Crystal, Space group, Case, Method, Result
CuBiZrS4, Imma, -, r²SCAN, longest distance from Zr to its first shell of neighbours 2.614 Å
ZrS3, P21/m, uniaxial strain ∥ [100]: +2%, HSE06+D3, longest distance from Zr to its first shell of neighbours 2.753 Å; mean transverse strain -0.244 %
Sc2ZrPdPt2, C2/c, +1% isotropic strain within the (001) plane, r²SCAN, longest distance from Zr to its first shell of neighbours 2.795 Å; strain normal to the (001) plane -0.825 %
Cu2ZrTe3, C2/m, 2 GPa, r²SCAN, longest distance from Zr to its first shell of neighbours 3.083 Å; change in volume -4.119 %